- NbS2Cl2 [C2/m], sheet, 2 layers: LDA electron affinity 4.29 eV
- Al4TeSeS2, 2D sheet: r2SCAN (remark: doubtful) electron affinity 3.85 eV
- orthorhombic Zn3S2Se [No. 44], (100)-oriented surface, film 7.6 angstroms in thickness: LDA electron affinity 3.80 eV
- SnGeO4, slab cut parallel to the (001) plane, approximately 8 Å in thickness, {101}-oriented in the parent tetragonal frame, sulfur in place of the outermost oxygen: PBE electron affinity 5.70 eV
- monoclinic Te2GeO6 [No. 14], (010)-oriented surface, film 13.8 angstroms in thickness: HSE06@PBE electron affinity 3.81 eV
- hexagonal InS [No. 194], 2D sheet, 2-layer stack: LDA electron affinity 5.09 eV
- trigonal Al3Sb2As [No. 156], (11-20)-oriented surface, film 8.6 angstroms in thickness: PBE electron affinity 4.12 eV
- trigonal Sn2GeSeTe2 [No. 156], (11-20)-oriented surface, film 6.4 angstroms in thickness: r2SCAN electron affinity 4.17 eV
- MoSeS [C2/m], sheet, 2 layers: LDA electron affinity 4.36 eV
- trigonal WSeTe [No. 164], 2D sheet, 1 monolayer: HSE06@PBE (remark: doubtful) electron affinity 3.58 eV
- beta-InGaO3, (100)-oriented surface, film 6.3 angstroms in thickness: PBE electron affinity 4.71 eV
- rhombohedral Sb2Se2Te [No. 160], 2D sheet, 3-layer stack: PBE+D3(BJ) (remark: doubtful) electron affinity 4.22 eV
- orthorhombic In3PAsSb [No. 44], (100)-oriented surface, film 8.9 angstroms in thickness: HSEsol electron affinity 3.90 eV
- rhombohedral AgHF2 [No. 166], (11-20)-oriented surface, film 7.4 angstroms in thickness: LDA electron affinity 4.75 eV
- 2H-WTe2 [P63/mmc], sheet, 1 layer: revTPSS electron affinity 3.63 eV
- monoclinic Pt4Tl2Bi3I3 [No. 8], 2D sheet, 2-layer stack: PBE (remark: doubtful) electron affinity 3.84 eV
- trigonal PbSiC2 [No. 156], (11-20)-oriented surface, film 3.4 angstroms in thickness: PBE electron affinity 4.19 eV
- Al2In2BP5 [Cm], (010) surface, 5.8 Å film: LDA electron affinity 5.12 eV
- Cd2Mn3Te5 [R3m], (11-20) surface, 4.5 Å film: PBEsol (remark: not the ground state) electron affinity 4.24 eV
- cubic RbBH4 [No. 216], (001)-oriented surface, film 17.4 angstroms in thickness: HSE06 electron affinity 0.76 eV
- HfSSe, 2D sheet: HSE06@PBE electron affinity 4.59 eV
- body-centered tetragonal C, (101)-oriented surface, H-passivated thin film, t = 4.3 Å: HSE06 electron affinity 0.83 eV
- rhombohedral MgZn3O4 [No. 160], (11-20)-oriented surface, film 4.8 angstroms in thickness: r2SCAN electron affinity 3.58 eV
- orthorhombic InAl2Sb3 [No. 44], (010)-oriented surface, film 6.7 angstroms in thickness: r2SCAN electron affinity 4.77 eV
- Na2BrCl [P4/mmm], (110) surface, 11.5 Å film: PBE+D3(BJ) electron affinity 1.89 eV
- Ge3Bi3Sb2AsSe12, sheet: r2SCAN (remark: doubtful) electron affinity 4.72 eV
- rhombohedral SiGe [No. 160], (11-20)-oriented surface, H-passivated thin film, t = 6.0 Å: HSE06@PBE electron affinity 3.02 eV
- orthorhombic Ga3PAsSb [No. 44], (010)-oriented surface, film 4.1 angstroms in thickness: HSE06 electron affinity 3.51 eV
- monoclinic Cu3In2AlO6 [No. 12], (100)-oriented surface, film 10.1 angstroms in thickness: RPBE electron affinity 4.30 eV
- Al2GaAs3 [Imm2], (010) surface, 12.2 Å film: SCAN electron affinity 4.09 eV
- trigonal MgCdSSe [No. 156], (11-20)-oriented surface, film 6.2 angstroms in thickness: RPBE+D3 electron affinity 3.51 eV
- tetragonal PVO4 [No. 82], (100)-oriented surface, film 7.9 angstroms in thickness: WC electron affinity 6.30 eV